Calculated properties

According to PET-OMat-S (machine-learned potential), the (001) face of niobium vanadium silicide (NbVSi) (Pnma, no. 62) (11.8-Å-thick slab) has a surface energy σ of 2.66 J/m^2.
At the HSE06 level, intermetallic Mg2NbRh4In (P4/mmm, no. 123) shows an average DOS within approximately ±0.4 eV of the Fermi level of 0.222 states/eV per atom.
According to rMS-RPBEl, the (11-20) surface of AuSn2Bi (R-3m) (6.4 Å film) (remark: doubtful) has an average DOS within approximately ±0.2 eV of the Fermi level of 0.541 states/eV per atom.
At the r2SCAN+D3(BJ) level, a neutral Pt vacancy (site 2 of 7) in Pt7PdGe2Si6 (Pm) (32-atom cell) shows an average DOS within approximately ±0.4 eV of the Fermi level of 0.236 states/eV per atom.
According to TASK, the (010) face of hafnium niobium tungsten carbide (Hf2NbWC4) (C2/m, no. 12) (4.7-Å-thick slab) has a computed energy band gap of 0.00 eV.
According to r2SCAN, intermetallic Mg3Rh2Zn4 (C2/m, no. 12) has a lattice parameter a of 8.985 Å, a length of lattice vector b of 3.874 Å, a c-axis length of 8.299 Å, a density of 6.707 g/cm3, a mean nearest-neighbour distance of 2.653 Å and a conventional unit cell angle β of 112.2 °.
According to HSE06, Mg2Pb2Se3Te (P1) has a computed energy band gap of 1.55 eV.
According to TASK, the Cd_Al defect in full-Heusler Co2FeAl (1-in-8 replacement) (remark: doubtful) has a total magnetization of the cell of 43.69 μB.
According to rev-vdW-DF2, the (10-10) face of hafnium indium nitride (Hf6In2N) (P-3m1, no. 164) (10.8-Å-thick slab) has an average DOS within approximately ±0.2 eV of the Fermi level of 1.040 states/eV per atom.
According to r2SCAN+rVV10, Hf3TiNb2CoSb2 (Amm2, no. 38) has a volume of 18.9 Å^3/atom.
According to PBEsol, gold tin antimonide (AuSnSb) (Pbca, no. 61) has an average DOS within approximately ±0.4 eV of the Fermi level of 0.306 states/eV per atom.
At the r2SCAN level, the La_Ba defect in barium osmium indium oxide (Ba2OsInO6) (Fm-3m, no. 225) (1-in-8 replacement) (remark: not the ground state) shows a total magnetization of the cell of 11 μB and a largest single-site spin moment (m_max) of 1.514 μB.
According to HSE06, KNa2SbCl6 (R3, no. 146) has a computed largest Eg near the Fermi energy of 4.559 eV and a computed highest occupied to lowest unoccupied eigenvalue gap of 4.559 eV.
According to HSE06, Li6Be3SiGe2 (Imm2, no. 44) has a volume of 11.9 Å^3/atom.
At the r2SCAN level, the neutral V_Bi defect in scandium bismuth telluride (Sc2BiTe) (R-3m, no. 166) (28-atom supercell) shows an average outward breathing displacement of the defect's nearest neighbours of 0.022 Å and a max. displacement of host atoms of 0.053 Å.
At the PBEsol level, the (100) surface of Zn5S2Te3 (I-4m2) (4.1 Å film) shows a computed energy band gap of 1.64 eV.